Computed values

compound & symmetry & method & volume per atom [Å^3/atom] \\
\hline
Ag$_2$ScLa & P4/mmm, No. 123 & r²SCAN & 23 \\
Rh$_2$NiLa$_8$C & P2/m, No. 10 & r²SCAN & 31 \\